Computed values

- otherwise H-terminated Si(110), band of the rock of GeH3 bonded to Si (mixed with the motion of the slab's own bonds; 2 modes per cell) at the reacting site before the step GeH3* → GeH* + H2(g) (at two bonded surface atoms (Si-GeH3 and Si-H)), 1.3 nm² per periodic cell: DFT (PBEsol) (remark: not checked against measurements) infrared intensity (per cell, field normal to the surface) 1.4 km/mol